Computed values

At the r2SCAN level, SmOCl in No. 129 shows a number of 5d electrons per samarium atom in filled states of 1.2, a Sm 5d-band center vs. VBM (occupied states) of -2.09 eV, a number of 2p electrons per oxygen atom in filled states of 4.8, an O 2p-band center vs. VBM (occupied states) of -1.27 eV, a number of 3p electrons per chlorine atom in filled states of 5.5 and a Cl 3p-band center vs. VBM (occupied states) of -1.99 eV. According to r2SCAN+U, DyCu3Mn4O12 in Im-3 has a number of 2p electrons per oxygen atom in filled states of 5.0 and a barycentre of the filled part of the O 2p band referenced to the Fermi energy of -4.27 eV. According to r2SCAN+U, Sr2CoTeO6 in P-1 has a number of 2p electrons per oxygen atom in filled states of 5.2 and an O 2p-band center vs. VBM (occupied states) of -2.71 eV. At the r2SCAN level, YMoGe3 in No. 194 shows a number of 4p electrons per germanium atom in filled states of 2.8 and a barycentre of the filled part of the Ge 4p band referenced to the Fermi energy of -3.88 eV. According to r2SCAN, Pd4SiAs in Pnma has a number of 4p electrons per arsenic atom in filled states of 3.5 and a barycentre of the filled part of the As 4p band referenced to the Fermi energy of -4.66 eV. At the r2SCAN level, Nb4V2Si3C3 in C2/c shows a number of 2p electrons per carbon atom in filled states of 3.2 and a barycentre of the filled part of the C 2p band referenced to the Fermi energy of -4.62 eV. According to r2SCAN, NaCu3V4O12 in No. 204 has a number of 3d electrons per copper atom in filled states of 9.3, a barycentre of the filled part of the Cu 3d band referenced to the Fermi energy of -2.33 eV, a number of 3d electrons per vanadium atom in filled states of 3.0, a barycentre of the filled part of the V 3d band referenced to the Fermi energy of -4.34 eV, a number of 2p electrons per oxygen atom in filled states of 4.9 and a barycentre of the filled part of the O 2p band referenced to the Fermi energy of -4.59 eV. At the r2SCAN level, LiBaZr2F11 in No. 87 shows a number of 5p electrons per barium atom in filled states of 6.0, a Ba 5p-band center vs. VBM (occupied states) of -8.33 eV, a number of 4d electrons per zirconium atom in filled states of 1.5, a Zr 4d-band center vs. VBM (occupied states) of -2.89 eV, a number of 2p electrons per fluorine atom in filled states of 5.6 and a F 2p-band center vs. VBM (occupied states) of -1.52 eV. At the r2SCAN level, Mn2Pd9Au in P4/mmm shows a number of 3d electrons per manganese atom in filled states of 5.4, a barycentre of the filled part of the Mn 3d band referenced to the Fermi energy of -2.86 eV, a number of 4d electrons per palladium atom in filled states of 9.3, a barycentre of the filled part of the Pd 4d band referenced to the Fermi energy of -2.55 eV, a number of 5d electrons per gold atom in filled states of 9.7 and a barycentre of the filled part of the Au 5d band referenced to the Fermi energy of -4.13 eV. At the r2SCAN+rVV10 level, ordered AgIn0.5Al0.5Se2 in No. 82 shows a number of 4d electrons per silver atom in filled states of 9.9, an Ag 4d-band center vs. VBM (occupied states) of -3.06 eV, a number of 5s electrons per indium atom in filled states of 1.0, an In 5s-band center vs. VBM (occupied states) of -6.25 eV, a number of 5p electrons per indium atom in filled states of 1.6 and a number of 3p electrons per aluminum atom in filled states of 1.6. According to r2SCAN, NiCu2Zn6 in No. 164 has a number of 3d electrons per nickel atom in filled states of 9.1, a barycentre of the filled part of the Ni 3d band referenced to the Fermi energy of -1.66 eV, a number of 3d electrons per copper atom in filled states of 9.8, a barycentre of the filled part of the Cu 3d band referenced to the Fermi energy of -3.49 eV, a number of 3d electrons per zinc atom in filled states of 10 and a barycentre of the filled part of the Zn 3d band referenced to the Fermi energy of -7.85 eV. At the r2SCAN level, Sr3CuIrO6 in No. 15 shows a number of 3d electrons per copper atom in filled states of 9.3, a Cu 3d-band center vs. VBM (occupied states) of -3.11 eV, a number of 5d electrons per iridium atom in filled states of 6.7, an Ir 5d-band center vs. VBM (occupied states) of -3.65 eV, a number of 2p electrons per oxygen atom in filled states of 5.1 and an O 2p-band center vs. VBM (occupied states) of -3.69 eV.